Calculated properties

## monoclinic Ca₂CdAs₂ (space group Cm), (100) slab
r²SCAN results
remark: may be polar
surface energy: 0.78 J m⁻²

## monoclinic Cu₈TiGe₇O₈N₈ (space group Cm)
r²SCANh results
total magnetic moment per atom: 0.00 μB/atom